Simulation summary

BaO6SnSrZr (Pmmm) by PBEsol (remark: doubtful: the cell and its end members may not have kept one structure) => mixing energy relative to Ba2ZrSnO6 and Sr2ZrSnO6 in the P4/mmm structure 0.948 meV/atom